First-principles data

| Crystal | Symmetry | Case | Method | Result |
|---|---|---|---|---|
| hexagonal Zr7Sn | P-6m2 | - | PBEsol, quasi-harmonic to first order | direction-averaged linear CTE at 300 K from PBEsol 7.9 ppm/°C; average αL (PBEsol, 300–1000 K) 8.4 ppm/°C; GGA-PBEsol mean Grüneisen coefficient at 300 K 1.30; (∂P/∂T)_V at 300 K from PBEsol 2.42 MPa/K |
| tetragonal CaHg2F4 | I4/mmm | - | HSE06, on the structure from r2SCAN, of the electrons alone, at long wavelengths | birefringence at the HSE06 level 0.358; n_HSE06 1.778 |
| MnCu2P2 | P-4m2 | - | DFT (r2SCAN) | theoretical density 5.11 g/cc; formation energy with respect to competing phases 109 meV/atom; E_coh per atom 3.75 eV per atom; electronic DOS g(EF) 0.29 per eV per atom |
| orthorhombic Hf3Mo2ReGe3 | Amm2 | - | DFT (r2SCAN) | volume per atom 16.8 Å³/atom |
| tetragonal lithium hydride | P4_2/mnm | temperature: 600, bands: hse06, doping: 20 | r2SCAN's bands fitted to HSE06's (with spin-orbit coupling) | bandgap of the input band structure (HSE06 with spin-orbit coupling, negative if the bands overlap) 4.06 eV |
| triclinic HgNbO3 | P-1 | - | r2SCAN+D4 | theoretical density 7.52 g/cc; formation energy with respect to competing phases 49 meV/atom |
| orthorhombic Cs2BrClF2 | Cmcm | - | DFT (r2SCAN) | ΔEf -2.00 eV per atom |
| trigonal InSiHS | P-3m1 | - | r2SCAN+rVV10, averaged at 300 K | direction-averaged hole mass 0.50 mₑ |
| antifluorite Li2S | Fm-3m | - | DFT (LDA) | inverse absorption coefficient α⁻¹ at 30.4 nm from time-dependent density functional theory 664.5 nm; inverse absorption coefficient α⁻¹ at 58.4 nm from time-dependent density functional theory 29.5 nm; TD-DFT reflectivity R at λ = 30.4 nm 0.08 %; TD-DFT reflectivity R at λ = 58.4 nm 5.1 %; α⁻¹(30.4 nm)/α⁻¹(58.4 nm) 22.5 |
| tetragonal BaPtCdIn2 | I4mm | - | DFT (r2SCAN) | volume per atom 26.8 Å³/atom |
| orthorhombic SrCaSn2O6 | Imm2 | - | hybrid DFT (HSE06) | ΔEf -2.26 eV per atom |
| NaCl-type PaAs | - | - | DFT-PBEsol | ω_log (with SOC) 11.1 meV; λ⟨ω²⟩ with SOC 19 meV² |
| beta-magnesium arsenide | P-3m1 | carriers: holes | a calculation of masses (PBEsol's bands fitted to HSE06's, with spin-orbit coupling) | assured Nv*K* for holes (HSE06) 2.1; smallest HSE06-calculated vertical energy distance from the hole band to the next band near the VB edge 0.42 eV |
| trigonal HfZrSe4 | P-3m1 | temperature: 300 | Boltzmann equation in PET-MAD, on a structure that the potential relaxed and DFT didn't | mean LTC at 300 K (phonon Boltzmann equation, machine-learned force field) 6.47 W/(m·K); maximum directional lattice thermal conductivity κ_lat at T = 300 K (BTE with MLIP force constants) 9.46 W/(m·K); lattice thermal conductivity along the least conductive direction at 300 K (BTE, machine-learned potential) 0.49 W/(m·K); ratio of maximum to minimum directional lattice thermal conductivity at 300 K from the Boltzmann transport equation with a machine learning interatomic potential 19.17; isotopically pure mean κL at 300 K (MLIP, BTE) 6.55 W/(m·K); mean relative phonon linewidth at 300 K (BTE, machine-learning potential) 2.7 % |
| trigonal Sc2WO6 | P-31m | - | DFT (r2SCAN) | static relative permittivity 67.4 |
| cubic Lu3CSb | Pm-3m | - | DFT (r2SCAN) | solar-weighted absorptance of a planar surface 50 %; negative of the ratio of the real to the imaginary part of the permittivity at 633 nm 0.24; 633 nm reflectivity 47 %; polarization-dependent reflectance difference (633 nm) 0 points; ratio of the two largest principal plasma energies (smaller/larger) 1 |